First-principles data

r2SCAN predicts that LaAlSn in P3m1 has a bulk modulus K of 59 GPa.

r2SCAN gives tetragonal TiCuAu in I4mm, no. 107 a logarithmic volume derivative of the magnetic moment of 1.60 and a B of 157 GPa.

r2SCAN gives LaRh in Pnma a La 5d projected DOS at the Fermi level (states/eV per La atom) of 0.29, a La 4f projected DOS at the Fermi level (states/eV per La atom) of 0.034 and a Rh 4d projected DOS at the Fermi level (states/eV per Rh atom) of 0.16.

r2SCAN predicts that tetragonal Mg5In4 in I4/mmm, no. 139 has a V/N of 22.9 Å³ per atom.

r2SCAN predicts that orthorhombic NbV2S in Cmcm, no. 63 has a modulus of rigidity (G) of 99.5 GPa, an elastic modulus of 258 GPa, a Poisson's ratio of 0.30, a ρ of 6.89 g/cm³, a B of 214 GPa and an elastic anisotropy index Aᵁ of 0.11.

r²SCAN shifted to the HSE06 gap predicts that monoclinic Gd5O4(TeO3)2Cl3 in C2/m, no. 12 has a long-wavelength index of refraction of 1.97, a high-frequency dielectric constant of 3.88, a refractive index at 589 nm of 2.01, a birefringence Δn at long wavelengths of 0.089, an optical birefringence at 589 nm of 0.098 and an Abbe's number of 34.

r2SCAN gives monoclinic La2AgC2 in C2/c, no. 15 an electric field gradient V_zz at La of 7.30 ×10²¹ V/m², a quadrupole asymmetry parameter for lanthanum of 0.64, a La quadrupolar coupling magnitude of 36.4 MHz, a position of the highest-frequency peak in the lanthanum NQR spectrum of 7.46 MHz, an electric field gradient V_zz at Ag of 5.95 ×10²¹ V/m² and a quadrupole asymmetry parameter for silver of 0.50.

r²SCAN+U predicts that tetragonal SrMg30FeO32 in P4/mmm, no. 123 has a pressure coefficient of the band gap dE_g/dP of 39.1 meV/GPa, a calculated hydrostatic deformation potential of the gap (dE_g/dlnV) of -6.31 eV, a logarithmic volume derivative of the magnetic moment of 0.00 and a B of 161 GPa.